Compound & Symmetry & Theory & Remark & Formation energy [eV per atom] \\
\hline
SrNiSO$_6$ & No. 149 & RPA@r2SCAN & - & -1.51 \\
Zr2PdZn & P4/mmm & N12 & - & -0.41 \\
ZrCu$_2$Si$_2$ & No. 139 & r²SCAN & - & -0.50 \\
Li$_2$La$_4$Pd$_3$Pt$_3$ & No. 139 & PET-MAD-S 1.6 (machine-learned potential) & - & -0.81 \\
MgTiCuPt & No. 216 & RPA@r2SCAN & - & -0.52 \\
Ti$_3$N & No. 182 & r²SCAN & - & -1.09 \\
La$_2$AuZn & No. 6 & MACE-MPA-0 (machine-learned potential) & doubtful & -0.55 \\
Y3SbBi2 & P-3m1 & r2SCAN+SOC & - & -1.22 \\
YAuAg & No. 63 & r²SCAN & - & -0.67 \\
Mn2Pb & P63/mmc & DFT-LDA & doubtful: it includes the strain energy of another functional's geometry & 0.73 \\
LiLuNiSn & No. 216 & GGA-PBEsol & - & -0.61 \\
Ra2SO & Imm2 & r²SCAN & - & -2.28 \\
tungsten triselenide & No. 74 & HSE & - & -0.01 \\
ScAlPAs & No. 115 & DFT-LDA & - & -0.63 \\
In$_2$Bi$_2$S$_5$ & No. 164 & SCAN+rVV10 & - & -0.44 \\
ZrWGe & No. 189 & PET-OMAD-S (machine-learned potential) & - & -0.46 \\